DFT results

triclinic K₃RhO₄ (P1̄, #2)
functional: r²SCAN+SOC
valence-band spin-splitting energy: 0.00 meV
α (VB spin splitting): 0.00 eV Å
conduction-band spin splitting: 0.00 meV
spin-splitting coefficient αCB: 0.00 eV Å

LiMgPS4 (I-4)
functional: r²SCAN+SOC
valence-band spin-splitting energy: 0.00 meV
conduction-band spin splitting: 0.00 meV

monoclinic Na₃TlRh₂O₆ (C2/m, #12)
functional: r²SCAN+SOC
valence-band spin-splitting energy: 0.00 meV
α (VB spin splitting): 0.00 eV Å
conduction-band spin splitting: 0.00 meV
spin-splitting coefficient αCB: 0.00 eV Å

rhombohedral Sr₂AgN (R3m, #160)
functional: r²SCAN+SOC
valence-band spin-splitting energy: 29 meV
conduction-band spin splitting: 0.00 meV

orthorhombic BaScF₅ (Immm, #71)
functional: r²SCAN+SOC
valence-band spin-splitting energy: 0.00 meV
α (VB spin splitting): 0.00 eV Å
conduction-band spin splitting: 0.00 meV
spin-splitting coefficient αCB: 0.00 eV Å

layered perovskite RbLaNb₂O₇ (Imma, #74)
functional: r²SCAN+SOC
valence-band spin-splitting energy: 0.00 meV
α (VB spin splitting): 0.00 eV Å
conduction-band spin splitting: 0.00 meV
spin-splitting coefficient αCB: 0.00 eV Å

KNb3O6(TeO3)2 (Pbcm)
functional: r²SCAN+SOC
valence-band spin-splitting energy: 0.00 meV
α (VB spin splitting): 0.00 eV Å
conduction-band spin splitting: 0.00 meV
spin-splitting coefficient αCB: 0.00 eV Å

triclinic ZnGa₂Te₃S (P1, #1)
functional: r²SCAN+SOC
valence-band spin-splitting energy: 15 meV
α (VB spin splitting): 0.45 eV Å
conduction-band spin splitting: 9 meV
spin-splitting coefficient αCB: 0.42 eV Å

C24H20O10S2 (P-1)
functional: r²SCAN+SOC
valence-band spin-splitting energy: 0.00 meV
α (VB spin splitting): 0.00 eV Å
conduction-band spin splitting: 0.00 meV
spin-splitting coefficient αCB: 0.00 eV Å

orthorhombic RbZnCl₃ (Cmc2₁, #36)
functional: r²SCAN+SOC
valence-band spin-splitting energy: 0.00 meV
conduction-band spin splitting: 0.00 meV

triclinic SbI₃Br₂Cl₆ (P1̄, #2)
functional: r²SCAN+SOC
valence-band spin-splitting energy: 0.00 meV
α (VB spin splitting): 0.00 eV Å
conduction-band spin splitting: 0.00 meV
spin-splitting coefficient αCB: 0.00 eV Å

monoclinic TlAuTc₂O₈ (C2/m, #12)
functional: r²SCAN+SOC
valence-band spin-splitting energy: 0.00 meV
α (VB spin splitting): 0.00 eV Å
conduction-band spin splitting: 0.00 meV
spin-splitting coefficient αCB: 0.00 eV Å